r2SCAN+U gives RhScNiO5 (P3c1) a density of 5.66 g/cc, a signed distance to the hull of all other phases (positive above) of 131 meV atom⁻¹ and an electronic density of states at the Fermi level N(EF) of 0.31 per eV per atom. r²SCAN predicts that a (010)-oriented Al5RhRu2Fe surface (Cmcm) has a surface energy γ of 1.46 J/m2. DD-r2SCANH with spin-orbit coupling gives Lu2B4O9 (C2) an offset of the lowest direct gap above the band gap computed with DD-r²SCANH of 0.26 eV. r2SCAN+U gives MnCoZn2O4 (P3m1) a heat of formation of -1.65 eV/atom. r2SCAN+U predicts that MnFeF5 (P21/c) has a largest site-resolved magnetic moment of 4.16 μB, a μ_0M_s of 0.00 T and an energy of the lowest non-ferromagnetic order relative to the ferromagnetic state of -83 meV per magnetic atom. r²SCAN gives Mn2Rh3O8H (Cm) a magnetisation with non-collinear order allowed of 0.00 T and an energy of the FM state above the lowest magnetic order (collinear or noncollinear) of 171 meV per magnetic atom. r²SCAN predicts that MoBa2N2 (P21212) has a heat of formation of -0.81 eV/atom. r2SCAN+rVV10 predicts that VNbAl2Te6 (P1) has a heat of formation of -0.50 eV/atom. r2SCAN+rVV10 gives In2AsN (P21) a density of 6.13 g/cc, a signed distance to the hull of all other phases (positive above) of 87 meV atom⁻¹, an atomisation energy per atom of 3.46 eV/atom and an electronic density of states at the Fermi level N(EF) of 0.01 per eV per atom. r²SCAN gives Mn3ScSi (Pm) a largest site-resolved magnetic moment of 3.71 μB, a μ_0M_s of 0.06 T, a magnitude of the spin polarization at the Fermi level of 6 % and an energy of the lowest non-ferromagnetic order relative to the ferromagnetic state of -210 meV per magnetic atom. PBEsol gives Pd7V2Te2 (Amm2) an incompressibility of 133 GPa. r²SCAN predicts that Zr2Cu2O5 (P-1) has a net magnetization of 0.03 Bohr magnetons per atom. r2SCAN+rVV10 gives a (11-1)-oriented InCd5Sb2As3 surface (Cc) a surface energy γ of 0.64 J/m2. r2SCAN+U+rVV10 predicts that CoSbO2(PO4) (P21/c) has a density of 5.10 g/cc and a signed distance to the hull of all other phases (positive above) of 76 meV atom⁻¹. r²SCAN predicts that VCrSiO5 (C2/c) has a density of 4.00 g/cc, a signed distance to the hull of all other phases (positive above) of 6 meV atom⁻¹ and an atomisation energy per atom of 6.10 eV/atom. r2SCAN+rVV10 predicts that Zn2YLiS4 (P-3m1) has an incompressibility of 61 GPa. r2SCAN+U+rVV10 gives Co2ClF3 (R-3m) an atomic volume of 15.2 Å³ per atom. r²SCAN predicts that Ba2PtSiO6 (Pnma) has a heat of formation of -2.44 eV/atom. r²SCAN predicts that a (111)-oriented Al4Fe5Gd surface (Pmmm) has a surface energy γ of 1.27 J/m2. r2SCAN+rVV10 predicts that Zn2Y2Se5 (P-4m2) has a net magnetization of 0.00 Bohr magnetons per atom. r²SCAN predicts that VInNdN3 (Pca21) has a heat of formation of -1.05 eV/atom. r²SCAN gives MoCo3N4 (R3m) an atomic volume of 9.3 Å³ per atom. r2SCAN+U gives HfNi3O5 (P-1) a largest site-resolved magnetic moment of 1.68 μB, a μ_0M_s of 0.00 T and an energy of the lowest non-ferromagnetic order relative to the ferromagnetic state of -90 meV per magnetic atom. PBEsol gives VNb16TiCr2O14 (P4/mmm) a density of 7.52 g/cc, a signed distance to the hull of all other phases (positive above) of 60 meV atom⁻¹ and an electronic density of states at the Fermi level N(EF) of 0.49 per eV per atom.